First-principles data

diamond cubic Si (Fd-3m), Sn on Si's site next to interstitial C, charge +1, spin 1/2, about Cs symmetry, nucleus: Si with 4 Si at 2.33 to 2.36 Å, 3.2 Å from the atom with the most spin, mean of 2 alike by DD-PBE0 on HSE06 geometries (remark: sensitive to the k-mesh) -> Voronoi spin population of the atom 0.038 electrons